compound; symmetry; system; expt.; functional; remark; result
InS; C2/m; -; InS (β, orthorhombic, Pnnm): band gap = 2.07 eV (indirect); LDA; -; calculated band gap 0.66 eV
In2Ga2AlP5; Cm; (010) surface, 7.9 Å film; -; r²SCAN; -; surface energy 0.81 J/m²
Ti3Ta3Al2C4; P-3m1; neutral Ti vacancy (3-fold site), 48-atom cell, from the pure elements; -; GGA-PBEsol; doubtful; defect formation energy 5.37 eV
AgAsO2; C2; (001) surface, 12.6 Å film; -; HSE06@PBE; -; electron affinity 2.58 eV